Simulation summary

compound, case, functional, remark, result
SiHCl surface species on C54-TiSi2(131) with Si and Ti in the outermost layer (axis lengths a < b < c), -, rev-vdW-DF2, -, "shortest Si(adsorbate)–Si(surface) bond length 2.35 Å; shortest interfacial Si–Ti bond, adsorbate Si to surface Ti 2.65 Å; shortest interfacial Cl–Ti bond, adsorbate Cl to surface Ti 2.50 Å; length of the Si–H bond in the adsorbed state 1.59 Å; length of the Si–Cl bond in the adsorbed state 2.32 Å"
"adsorbed SiHI2 on tetragonal WSi2(112) (Si termination, 14.5 F/nm² preadsorbed)", 1.24 nm² cell, rev-vdW-DF2, "the surface itself rearranges; the layer rearranges into a higher form than its reference, and a lower one may exist; the layer has a lower arrangement that the search missed; may include a further rebuilding of the surface", shortest Si(adsorbate)–Si(surface) bond length 2.38 Å; maximum I–Si bond distance in the adsorbate 2.48 Å; length of the Si–H bond in the adsorbed state 1.50 Å
SiH3SiHSiH3 adsorbed on the Si-terminated TaSi2(10-12) surface pre-covered by 7.9 Br nm⁻², 1.53 nm² cell, rev-vdW-DF2, the surface itself rearranges; an adsorbed state may be short-lived; the layer has a lower arrangement that the search missed; may include a further rebuilding of the surface, shortest Si(adsorbate)–Si(surface) bond length 2.44 Å; maximum Si–H bond distance in the adsorbate 1.50 Å; d(Si–Si) in the adsorbate 2.35 Å
SiF3 adsorbed on silicon-terminated Mo3Si(110) after deposition of 14.8 at./nm² of silicon, 1.35 nm² cell, rev-vdW-DF2, the surface itself rearranges; the layer has a lower arrangement that the search missed, shortest Si(adsorbate)–Si(surface) bond length 2.33 Å; maximum F–Si bond distance in the adsorbate 1.60 Å
SiHI2 adsorbate on the Si-terminated (011) surface of PtSi (axis setting b < a < c) precovered with 15.8 Si atoms per nm², 1.58 nm² cell, rev-vdW-DF2, the surface itself rearranges; the search may have missed a lower arrangement of the layer, shortest Si(adsorbate)–Si(surface) bond length 2.35 Å; length of the I–Si bond in the adsorbed state 2.49 Å; length of the Si–H bond in the adsorbed state 1.49 Å
"SiClOCH3/ZrSi2(021) (c < a < b setting, Si-terminated)", -, rev-vdW-DF2, -, "shortest Si(adsorbate)–Si(surface) bond length 2.38 Å; shortest interfacial Si–Zr bond, adsorbate Si to surface Zr 3.33 Å; length of the C–H bond in the adsorbed state 1.10 Å; length of the C–O bond in the adsorbed state 1.43 Å; length of the O–Si bond in the adsorbed state 1.65 Å; length of the Si–Cl bond in the adsorbed state 2.11 Å"